## Ru1 Sb1 Te1 (Pmn2_1)
r2SCAN results
mean Bader charge (Ru): -0.28 e
mean Bader charge (Sb): 0.31 e
mean Bader charge (Te): -0.04 e